Computed values

DFT-r2SCAN predicts that Ge_Si–C_N in beta-Si3N4 (charge -1, C1 symmetry, local vibrational mode: the only one) has a fraction of the mode's kinetic energy localized on the defect's C atom of 0.76, a fraction of the mode's kinetic energy on a Si atom 1.73 Å from the defect's C atom (larger fraction of 2 such atoms) of 0.09, a mode KE fraction on one Si at 1.73 Å from defect C (lower of 2 values) of 0.05 and an angle between the c axis and the displacement of the defect C atom of 75 degrees.
DFT-r2SCAN predicts that C on Si's site next to a vacancy of Si in diamond cubic Si (Fd-3m) (charge -1, Cs symmetry, local vibrational mode: the 2nd highest of 2) has a fraction of the mode's kinetic energy localized on the defect's C atom of 0.81, a kinetic energy distribution (KED) fraction for one silicon atom 1.87 Å from the defect's carbon of 0.12, a fraction of the mode's kinetic energy on a Si atom 1.86 Å from the defect's C atom (larger fraction of 2 such atoms) of 0.04, a mode KE fraction on one Si at 1.86 Å from defect C (lower of 2 values) of 0.04 and an angle between ⟨111⟩ and the displacement of the defect C atom of 20 degrees.
DFT-r2SCAN predicts that C on Si's site in α-quartz SiO2 (P3221) (charge 0, C2 symmetry, local vibrational mode: the 4th highest of 6, in a phonon gap) has a fraction of the mode's kinetic energy on a nearby Si atom (2nd largest contribution among 4 such atoms) of 0.06, a mode kinetic energy fraction on the 3rd-largest contributor of 4 nearby Si atoms of 0.05, a fraction of the mode's kinetic energy on a nearby Si atom (4th largest contribution among 4 such atoms) of 0.05 and an angle between the c axis and the displacement of the defect C atom of 89 degrees.
DFT-r2SCAN gives H_i in HfO2 (Pca2_1) (charge +1, C1 symmetry, local vibrational mode: the 2nd highest of 3, a bend or wag of H across its bond to O) a fraction of the mode's kinetic energy localized on the defect's H atom of 0.92 and a squared amplitude of the normalised mass-weighted eigenvector on one O atom at a distance of 0.97 Å from the defect H of 0.05.
DFT-r2SCAN predicts that H_i–H_i in baddeleyite (ZrO2) (charge 0, C1 symmetry, local vibrational mode: the 2nd highest of 4, a rattling of H2 mixed with its rotation, which is far from harmonic) has a fraction of the mode's kinetic energy on the other of the two defect H atoms of 0.96 and a KE(H)/KE(mode) for one of the defect's two H atoms of 0.02.
DFT-r2SCAN gives Be on Ga's site next to interstitial H in wurtzite GaN (P63mc) (charge 0, C3v symmetry, local vibrational mode: the highest of 5, mainly a stretch of N-H) a fraction of the mode's kinetic energy localized on the defect's H atom of 0.94, a squared amplitude of the normalised mass-weighted eigenvector on one N atom at a distance of 1.01 Å from the defect H of 0.06 and an angle between the c axis and the displacement of the defect H atom of 0 degrees.
DFT-r2SCAN gives Si on Hf's site in HfSiO4 (I41/amd) (charge 0, Cs symmetry, local vibrational mode: the 4th highest of 4, mostly of atoms other than the defect's Si, in a phonon gap) (remark: the structure may be metastable in r2SCAN; may lie within the host's longitudinal optical band) a squared amplitude of the normalised mass-weighted eigenvector on one O atom at a distance of 1.74 Å from the defect Si of 0.53, a fractional contribution to the mode kinetic energy from one Si neighbor 2.55 Å from the defect's Si of 0.12, a squared amplitude of the normalised mass-weighted eigenvector on one O atom at a distance of 1.89 Å from the defect Si of 0.09, a fraction of the mode's kinetic energy localized on the defect's Si atom of 0.04, a fractional contribution to the mode's kinetic energy from the larger contributor of 2 oxygen atoms 1.79 Å from the defect's silicon of 0.02 and a fraction of the mode's kinetic energy on an O atom 1.79 Å from the defect's Si (smaller fraction of 2 such atoms) of 0.02.
DFT-r2SCAN gives N_i–H_i in 4H-SiC (P6_3mc) (4H polytype, charge +1, Cs symmetry, local vibrational mode: the 4th highest of 5, a bend or wag of H across its bond to C) a fraction of the mode's kinetic energy localized on the defect's H atom of 0.94, a kinetic energy distribution (KED) fraction for one carbon atom 1.09 Å from the defect's hydrogen of 0.03 and an angle between the c axis and the displacement of the defect H atom of 90 degrees.
DFT-r2SCAN predicts that O_i–Ga_Al in corundum (Al2O3) (charge 0, C1 symmetry, local vibrational mode: the only one, mainly a stretch of O-O) has a fraction of the mode's kinetic energy localized on the defect's O atom of 0.50, a fraction of the mode's kinetic energy on one O atom 1.46 Å from the defect O atom of 0.48 and an angle between the c axis and the displacement of the defect O atom of 52 degrees.
DFT-r2SCAN predicts that H_i–B_Al in AlN (charge -1, Cs symmetry, local vibrational mode: the 3rd highest of 5, a bend or wag of H across its bond to B) has a fraction of the mode's kinetic energy localized on the defect's H atom of 0.95, a squared amplitude of the normalised mass-weighted eigenvector on one N atom at a distance of 1.64 Å from the defect B of 0.02 and an angle between the c axis and the displacement of the defect H atom of 20 degrees.
DFT-r2SCAN predicts that C_O–Al_In in bixbyite In2O3 (charge +4, C1 symmetry, local vibrational mode: the 6th highest of 7 found about its light atoms, mostly of atoms other than the defect's C and Al) (remark: further local modes may be missing) has a fractional contribution to the mode's kinetic energy from the larger contributor of 2 oxygen atoms 1.77 Å from the defect's aluminum of 0.35, a fraction of the mode's kinetic energy on an O atom 1.77 Å from the defect's Al (smaller fraction of 2 such atoms) of 0.34, a squared amplitude of the normalized mass-weighted eigenvector on an O atom close to the defect of 0.10 and a fraction of the mode's kinetic energy localized on the defect's Al atom of 0.09.